Computed values

SnSiGe2O8 (Pmmm) by MACE-MPA-0 (machine-learned potential) -> E_form -1.92 eV per atom
Mn₃Pt (P6₃/mmc) by r2SCAN -> E_form 0.14 eV per atom
Mn₆AlGaC₂ (Fm3̄m) by AM05 (remark: doubtful: it includes the strain energy of another functional's geometry) -> E_form -0.19 eV per atom
Zr2TiC3 (Immm) by PBE -> E_form -0.85 eV per atom